Computed values

When CaH4C4O6 (space group C222_1) is calculated with HSE06 hybrid DFT, the calculated energy band gap is 6.54 eV. We ran r2SCAN meta-GGA on magnesium niobium oxide (Mg2Nb2O7) (space group C2/m) and found that its b-axis hole effective mass is 1.0 mₑ, its mh at 3° to [001] is 1.8 mₑ and its hole eff. mass (3° from bc-plane normal) is 5.4 mₑ. We ran r2SCAN meta-GGA on intermetallic Hf2RuRh (space group Fm-3m) and found that its CIELAB lightness L* is 70, its a* is 3, its b* value is 4 and its CIELAB chroma C* is 5. When ZnNa2Si2S6 (space group Cc) is calculated with r2SCAN meta-GGA, the hole effective mass at 14° from the normal to the ab plane is 2.1 mₑ, the b-axis hole effective mass is 2.6 mₑ and the hole effective mass mh* at 14° from [100] is 4.1 mₑ. We ran r²SCAN+rVV10 on LiPbBiBr6 (space group P-31c) and found that its volume is 31.6 Å³/atom. When intermetallic Fe2Rh6Pt (space group C2/m) is calculated with r2SCAN meta-GGA, the formation energy from the elements is -0.10 eV atom⁻¹. We ran HSE06 hybrid DFT on intermetallic ScPd6Bi (space group P4/mmm) and found that its calculated energy band gap is 0.00 eV. We ran r²SCAN+rVV10 on Ba3Zr2S7 (space group Cmmm) and found that its average electron effective mass is 0.30 mₑ. When potassium sodium protactinium iodide (KNaPaI6) (space group P-31c) is calculated with r²SCAN+rVV10, the magnetization M is 0.11 μB per atom. When thallium vanadium selenide (Tl3VSe4) (space group I-43m) is calculated with HSE06 hybrid DFT, the calculated lowest direct bandgap is 2.30 eV, the calculated Eg (with SOC) is 2.22 eV and the calculated Eg^dir (with SOC) is 2.22 eV. When intermetallic Sc4Co (space group I4_1/amd) is calculated with r2SCAN meta-GGA, the reflectivity at 450 nm is 50 %, the reflectivity at 550 nm is 51 %, the reflectivity at 633 nm is 50 % and the reflectivity at 650 nm is 49 %. We ran r²SCAN+rVV10 on Bi(N3)3 (space group P-1) and found that its elastic stiffness constant C24 is -3.6 GPa, its elastic stiffness constant C25 is 0.0 GPa, its elastic stiffness constant C26 is 8.4 GPa, its elastic stiffness constant C34 is 10.4 GPa, its elastic stiffness constant C35 is -12.4 GPa and its elastic stiffness constant C36 is 2.8 GPa.